{"formula": "GeSb2SeTe3", "case": "two-dimensional (2D) nanosheet, +1.5% in-plane biaxial strain", "xc": "LDA", "remark": "doubtful", "ionization energy [eV]": 5.34}
{"formula": "MgI2", "case": "two-dimensional (2D) nanosheet", "xc": "GGA-PBEsol", "ionization energy [eV]": 6.38}
{"formula": "Bi2InSbTe6", "case": "two-dimensional (2D) nanosheet, +2% in-plane biaxial strain", "xc": "GGA-PBEsol", "remark": "doubtful", "ionization energy [eV]": 5.29}
{"formula": "ordered WSe1.5Te0.5", "case": "two-dimensional (2D) nanosheet, uniaxial strain of +2.25% in the sheet plane, transverse to the shortest primitive vector, no Poisson relaxation", "xc": "r²SCAN", "remark": "doubtful", "ionization energy [eV]": 5.43}
{"formula": "ZrS2", "case": "two-dimensional (2D) nanosheet, uniaxial Δa/a0 = -0.75%, with a the shortest lattice vector", "xc": "GGA-PBE", "ionization energy [eV]": 6.41}
{"formula": "InCl", "case": "two-dimensional (2D) nanosheet", "xc": "LDA", "ionization energy [eV]": 5.50}
{"formula": "ordered SnS0.5Se1.5", "case": "two-dimensional (2D) nanosheet", "xc": "HSE06@PBE", "remark": "doubtful", "ionization energy [eV]": 6.43}
{"formula": "ordered W0.5Mo0.5Se2", "case": "two-dimensional (2D) nanosheet, -1.6% in-plane biaxial strain", "xc": "HSE06@PBE", "ionization energy [eV]": 5.29}
{"formula": "HfSeO", "case": "two-dimensional (2D) nanosheet", "xc": "GGA-PBEsol", "remark": "doubtful", "ionization energy [eV]": 3.60}
{"formula": "BiGe2SbS5", "case": "two-dimensional (2D) nanosheet, +2.25% in-plane biaxial strain", "xc": "HSEsol", "remark": "doubtful", "ionization energy [eV]": 6.07}
{"formula": "BiInS3", "case": "two-dimensional (2D) nanosheet", "xc": "GGA-PBE", "ionization energy [eV]": 6.49}
{"formula": "InGaS2", "case": "sheet", "xc": "optB86b-vdW", "remark": "doubtful", "ionization energy [eV]": 6.71}
{"formula": "ordered InTe0.5Se0.5", "case": "two-dimensional (2D) nanosheet, -1.5% in-plane biaxial strain", "xc": "LDA", "remark": "doubtful", "ionization energy [eV]": 5.53}
{"formula": "SnGe5S3Se3", "case": "sheet", "xc": "GGA-PBE", "remark": "doubtful", "ionization energy [eV]": 4.48}
{"formula": "ordered HfSe1.5S0.5", "case": "two-dimensional (2D) nanosheet, uniaxial Δa/a0 = +1.6%, with a the shortest lattice vector", "xc": "GGA-PBEsol", "ionization energy [eV]": 5.62}
{"formula": "Bi2S3", "case": "two-dimensional (2D) nanosheet, uniaxial strain of +6% parallel to the shortest primitive vector, no Poisson relaxation", "xc": "GGA-PBE", "ionization energy [eV]": 6.47}
{"formula": "ZrSSe", "case": "sheet", "xc": "GGA-PBE", "ionization energy [eV]": 5.75}
{"formula": "Sb2SeTe2", "case": "two-dimensional (2D) nanosheet, -0.8% in-plane biaxial strain", "xc": "r²SCAN", "remark": "doubtful", "ionization energy [eV]": 4.93}
{"formula": "ZrPtSe2Te2", "case": "two-dimensional (2D) nanosheet", "xc": "r²SCAN", "remark": "doubtful", "ionization energy [eV]": 4.99}
{"formula": "W2S3Se", "case": "sheet, on the lattice of Re2S3Se", "xc": "RPBE", "remark": "doubtful", "ionization energy [eV]": 5.56}
{"formula": "SnAsSe", "case": "two-dimensional (2D) nanosheet, in the GeAsSe lattice", "xc": "HSE06@PBE", "ionization energy [eV]": 5.54}
{"formula": "WSSe", "case": "two-dimensional (2D) nanosheet, uniaxial Δa/a0 = +1.5%, with a the shortest lattice vector", "xc": "HSE06", "remark": "doubtful", "ionization energy [eV]": 5.45}
{"formula": "BiSbTe3", "case": "two-dimensional (2D) nanosheet, +1.6% in-plane biaxial strain", "xc": "GGA-PBEsol", "ionization energy [eV]": 5.21}
{"formula": "InSbSeTe2", "case": "two-dimensional (2D) nanosheet", "xc": "HSE06", "remark": "doubtful", "ionization energy [eV]": 5.84}